Computed values

According to HSE06, a complex of substitutional Mg on the Si site and a N monovacancy in beta-silicon nitride in P63/m (charge -2, spin 1/2, on the N site with 3 Si at a mean 1.73 Å, about Cs symmetry, nucleus: N with 3 Si at 1.72 to 1.78 Å, 1.78 Å from the atom with the most spin, mean of 2 alike) has an isotropic ¹⁴N hfcc of 19.0 MHz, a dipolar hyperfine coupling T of ¹⁴N (A∥ = A_iso + 2T) of 2.07 MHz, a CQ(¹⁴N) of -2.29 MHz, an electric field gradient asymmetry parameter of 0.07, a Voronoi spin population of the atom of 0.044 electrons and a net s-electron spin within the atom's projector augmented-wave sphere of 0.006 electrons.